DFT results

r²SCAN+rVV10 run on pristine p(2×2)-reconstructed Si(100) with buckled dimers, Cl atom (in Cl3W; bonded to W, and to Si of the surface; one of 2 alike) of reacted WCl5 (split into Cl3W (on Si) and 2 × Cl (on Si)), θ = 0.85 nm⁻² (remark: other products may be lower) finished: internuclear distance of the chlorine-tungsten bond = 2.47 Å, adsorbate–surface Cl–Si bond length = 2.22 Å, vertical distance above the highest heavy atom of the adsorbate-free surface = 1.5 Å
PBEsol run on Co [Fm-3m, cubic], close-packed step with a triangular microfacet (type B) between (111) terraces, no reconstruction, monolayer-high, from the (331) vicinal surface with 5.0 Å wide terraces (remark: such dipoles came out smaller than the few measured ones) finished: step dipole per period along the edge (positive values lower the work function) = 0.198 D